First-principles data

glassy InGaZnO4, O atom (bonded to 2 In and 1 Ga; to 1 In and 2 Ga without the defect; 3.38 Å from the defect) at interstitial H (charge -1; as a hydroxyl; nearest metals Ga at 2.3 Å, In at 2.4 Å, Ga at 2.4 Å, Ga at 2.6 Å and In at 3.0 Å) / LAK on r2SCAN geometries (remark: such values missed their lab check; a learned potential made the glass; metals trap two of the electrons, and in HSE06 such forms are almost never as stable as charge +1; includes a lasting rearrangement of the glass; the sign means little, as η is near 1) / ¹⁷O C_Q: 4.77 MHz